[r²SCAN] Cu4Au3Al4 [I4/mmm]: calculated energy gap including spin-orbit interaction = 0.00 eV
[HSE] PtTiSi [Pnma]: calculated energy gap including spin-orbit interaction = 0.00 eV
[r²SCAN] Sn₃RhSr [I4mm]: calculated energy gap including spin-orbit interaction = 0.00 eV
[r²SCAN+rVV10] Mg2Sn2Bi [P21/m]: calculated energy gap including spin-orbit interaction = 0.00 eV
[r²SCAN+U] IrMn₂O₆ [Pnnm]: calculated energy gap including spin-orbit interaction = 0.00 eV
[r²SCAN] HfZn16 [Cmcm]: calculated energy gap including spin-orbit interaction = 0.00 eV
[r²SCAN] Mg3WPd12 [P4/mmm]: calculated energy gap including spin-orbit interaction = 0.00 eV
[r²SCAN+rVV10] La8SnSb3Te4 [R-3m]: calculated energy gap including spin-orbit interaction = 0.00 eV
[r²SCAN] BiIn₃Zr₁₂ [Pmmm]: calculated energy gap including spin-orbit interaction = 0.00 eV
[HSE] Cu₃SbS₄ [P4̄3m]: calculated energy gap including spin-orbit interaction = 0.00 eV [expt.: Cu3SbS4 (famatinite, I-42m): band gap = 0.74 eV (298 K)]
[r²SCAN] IrNi₃La₂Si₄ [P4mm]: calculated energy gap including spin-orbit interaction = 0.00 eV
[r²SCAN] Np₃ScLi₄S₈ [R3̄m]: calculated energy gap including spin-orbit interaction = 0.00 eV
[r²SCAN] CaYAgSn [F-43m]: calculated energy gap including spin-orbit interaction = 0.00 eV
[r²SCAN] Y4PtTeS2 [P2/m]: calculated energy gap including spin-orbit interaction = 0.00 eV
[r²SCAN] TaNb3C4 [Cmmm]: calculated energy gap including spin-orbit interaction = 0.00 eV
[r²SCAN] Pa₄CdO₁₀ [I4/m]: calculated energy gap including spin-orbit interaction = 0.00 eV